Computed values

compound	space group	case	theory	remark	result
Ru5Cu	P-62m	-	PBEsol	-	room-temperature resistivity 24.7 μΩ cm
BeZn3Se4	I-42m	-	vdW-DF3-opt2	-	enthalpy of formation -0.70 eV atom⁻¹
K2NiF4-type Ca2SiO4	I4/mmm	+4.5% shear strain between [001] and [100]	vdW-DF3-opt1	without LO-TO splitting	highest optical phonon frequency at Γ 743 1/cm
Au3La3SbAs2H3	R3	-	HSE06	-	cell volume per atom 19.4 Å3/atom
Al4P3As	R3m	P = 4 GPa	DD-RSH-CAM	-	theoretical Eg^dir 3.097 eV
AgC2SeSO6F6	P1	-	HSEsol	-	theoretical VBM–CBM gap 0.00 eV
rhombohedral Ni3Se2	R32	-	PBEsol	-	room-temperature resistivity 14.7 μΩ cm
Ca2SrNSb	P4/mmm	-	PET-MAD-S 1.6+D3(BJ) (machine-learned potential)	-	enthalpy of formation -1.29 eV atom⁻¹
intermetallic Sc3MoRu4	P4/mmm	-	PBEsol	-	theoretical VBM–CBM gap 0.00 eV
cesium rubidium potassium phosphide (CsRbKP)	F-43m	-	PBEsol+D3	-	mh* (harmonic average over directions) 0.824 m_0
magnesium mercury selenide (MgHgSe2)	I-42d	ε_[001] = -2%, uniaxial	LDA	-	lowest optical-branch frequency at the BZ center (negative for an imaginary mode) 17.29 1/cm
intermetallic MoNi5	P-62m	-	LAK	-	density of states within about 0.2 eV of the Fermi energy 1.108 states/eV per atom
In2Al2GaSb4As	Imm2	-	r2SCAN+D3(BJ)-ATM+SOC	-	theoretical Eg^dir 0.302 eV
CdCaAsH	P6_3mc	ε_[11-20] = +0.5%, uniaxial	GAM	doubtful	one-third of the trace of the high-frequency dielectric tensor 9.261; n_avg (long-wavelength limit, mean over directions) 3.043
magnesium vanadium oxide (MgVO3)	Cmcm	(100) plane strained biaxially by -0.8%	HSE06	-	magnetic moment 0.20 μB per atom
intermetallic AuNi2In	I-4m2	-	PET-OMat-S (machine-learned potential)	without LO-TO splitting	highest optical phonon frequency at Γ 194 1/cm